{"compound": "SrIn2S4", "space_group": "Fddd", "method": "DFT (r2SCAN)", "formation energy [eV/atom]": -1.3}
{"compound": "elpasolite CoNaRb₂F₆", "method": "r²SCAN+U", "spin polarisation of a current along its best direction [%]": 0.0, "largest altermagnetic splitting [eV]": 0.00, "mean altermagnetic splitting [eV]": 0.000}
{"compound": "Sr2SiS4", "space_group": "Fd-3m", "method": "DFT (r2SCAN)", "density [g/cm³]": 3.12, "cohesive energy [eV/atom]": 4.42, "lab value": "Sr2SiS4 (monoclinic, P21/m): density = 3.18 g/cm³ (direct density measurement)"}
{"compound": "CsAuTe", "space_group": "Cmcm", "method": "HSEsol", "calculated band gap [eV]": 2.4}
{"compound": "Al₂Mg₆O₉", "space_group": "P3̄1m", "method": "r²SCANh", "magnetic moment [μB/atom]": 0.0}
{"compound": "AuMn₂Hf", "space_group": "Fm3̄m", "method": "DFT (r2SCAN)", "formation energy [eV/atom]": -0.1}
{"compound": "LaAsS", "space_group": "Pnma", "system": "start: r²SCAN", "method": "GW (G0W0 from r²SCAN)", "calculated band gap [eV]": 0.9}
{"compound": "PNH₃F", "space_group": "P2₁/c", "method": "r²SCAN+D4", "calculated band gap [eV]": 4.3}